Simulation summary

monoclinic AuBi3S5 (C2/m) / r2SCAN+rVV10 / atomic volume: 25 Å³/atom
cubic InZnYCa (F-43m) / r2SCAN meta-GGA / imaginary part of the interband dielectric function at 0.5 eV: 77 / imaginary part of the interband dielectric function at 0.75 eV: 56 / imaginary part of the interband dielectric function at 1 eV: 18 / imaginary part of the interband dielectric function at 1.25 eV: 9.0 / imaginary part of the interband dielectric function at 1.5 eV: 8.2 / imaginary part of the interband dielectric function at 2 eV: 21